Computed values

| Crystal | Case | Functional | Remark | Result |
|---|---|---|---|---|
| a-SiCN:H with 39 at.% H (modeled as Si36N22C28H54) | reaction Si-N + NH3 → Si-NH2 + H-N of one molecule with one Si-N bond, at one 1.77 Å bond picked for a low transition state, with the attacked Si bonded to 3 N and 1 C, and the leaving N to 3 Si at angles of 118° and 122° to the bond, with the molecule beside it, before it reacts | r²SCAN+rVV10 | the glass is a bond-switching model | atoms-in-molecules (AIM) charge on the Si undergoing attack 3.03 e; AIM charge on the departing nitrogen atom -2.31 e; Bader charge of the nitrogen from the molecule -1.19 e; Bader charge on the transferred H atom 0.39 e |
| methylated silica glass (SiCOH) with three Si atoms for every two methyl groups (simulation cell Si27C18O45H54) | reaction Si-O + HCl → Si-Cl + H-O of one molecule with one Si-O bond, at one 1.62 Å bond picked as typical, with the attacked Si bonded to 4 O, and the leaving O to 2 Si at an angle of 139° to the bond, in the product | r²SCAN+rVV10 | the glass is a bond-switching model | atoms-in-molecules (AIM) charge on the Si undergoing attack 3.20 e; AIM charge on the departing oxygen atom -1.46 e; Bader charge of the chlorine from the molecule -0.76 e; Bader charge on the transferred H atom 0.64 e |
| reduced-density amorphous SiO2 | reaction Si-O + HF → Si-F + H-O of one molecule with one Si-O bond, at one 1.62 Å bond picked as typical, with the attacked Si bonded to 4 O, and the leaving O to 2 Si at an angle of 125° to the bond, with the molecule beside it, before it reacts | r²SCAN+rVV10 | the glass is a bond-switching model | atoms-in-molecules (AIM) charge on the Si undergoing attack 3.26 e; AIM charge on the departing oxygen atom -1.63 e; Bader charge of the fluorine from the molecule -0.81 e; Bader charge on the transferred H atom 0.76 e |
| organosilicate glass (SiCOH) with one methyl group to three Si (modelled as Si30C10O55H30) | reaction Si-O + HF → Si-F + H-O of one molecule with one Si-O bond, at one 1.64 Å bond picked for a low transition state, with the attacked Si bonded to 3 O and 1 C, and the leaving O to 2 Si at an angle of 124° to the bond, in the product | r²SCAN+rVV10 | the glass is a bond-switching model | atoms-in-molecules (AIM) charge on the Si undergoing attack 3.15 e; AIM charge on the departing oxygen atom -1.47 e; Bader charge of the fluorine from the molecule -0.86 e; Bader charge on the transferred H atom 0.66 e |
| hydrogenated amorphous silicon-carbon alloy (a-SiC:H) with 42 at.% H (model composition Si40C44H60) | reaction Si-C + H2 → Si-H + H-C of one molecule with one Si-C bond, at one 1.88 Å bond picked as typical, with the attacked Si bonded to 1 H and 3 C, and the leaving C to 2 H and 2 Si at angles of 108°, 111° and 112° to the bond, in the product | r²SCAN+rVV10 | the glass is a bond-switching model | atoms-in-molecules (AIM) charge on the Si undergoing attack 2.68 e; AIM charge on the departing carbon atom -0.65 e; QTAIM charge of the molecule's attacking H atom -0.66 e; Bader charge on the transferred H atom -0.04 e |
| carbon-doped oxide (SiCOH) with one CH3 per Si (amorphous Si22C22O33H66 model) | reaction Si-CH3 + H2O → Si-OH + CH4 of one molecule with one Si-CH3 bond, at one 1.84 Å bond picked as typical, with the attacked Si bonded to 3 O and 1 C, and the leaving C to 3 H and 1 Si at angles of 109°, 111° and 113° to the bond, in the product | r²SCAN+rVV10 | the glass is a bond-switching model | atoms-in-molecules (AIM) charge on the Si undergoing attack 3.25 e; Bader charge of the oxygen from the molecule -1.45 e |
| SiN:H (Si-rich, amorphous, H content 13 at.%, model Si52N56H16) | reaction Si-Si + H2O → Si-OH + H-Si of one molecule with one Si-Si bond, at one 2.26 Å bond picked for a low transition state, with the attacked Si bonded to 3 N and 1 Si, and the leaving Si to 3 N and 1 Si at angles of 96°, 109° and 122° to the bond, before the molecule comes | r²SCAN+rVV10 | the glass is a bond-switching model | atoms-in-molecules (AIM) charge on the Si undergoing attack 2.72 e; AIM charge on the departing silicon atom 1.92 e |
| H-free a-SiO_xC_y with 9 at.% C (cell composition Si42C10O64) | reaction Si-O + H2 → Si-H + H-O of one molecule with one Si-O bond, at one 1.63 Å bond picked as typical, with the attacked Si bonded to 4 O, and the leaving O to 2 Si at an angle of 134° to the bond, with the molecule beside it, before it reacts | r²SCAN+rVV10 | the glass is a bond-switching model | atoms-in-molecules (AIM) charge on the Si undergoing attack 3.26 e; AIM charge on the departing oxygen atom -1.63 e; QTAIM charge of the molecule's attacking H atom -0.03 e; Bader charge on the transferred H atom 0.03 e |